- dehydrated amorphous SiO2 surface exposing strained silicon atoms and bearing 1.4 free OH groups per square nanometer, C atom (bonded to 2 H, C and S) of intact adsorbed BuSH, at a coverage of 0.69/nm²: r²SCAN ΔSCF on r²SCAN+rVV10 geometries (remark: its lab check passed, but had no case like this; one small patch, and a learned potential made the glass; the surface is metastable, as it has a lower form) C 1s binding energy (referenced to the vacuum level of the adsorbate-free surface, calibrated to one measured line) 292.16 eV